First-principles data

crystal  space group  functional  density of states N(E) averaged over approximately EF ± 0.2 eV [states/eV per atom]
LaPdGaAl2  Imm2, no. 44  MS2  0.468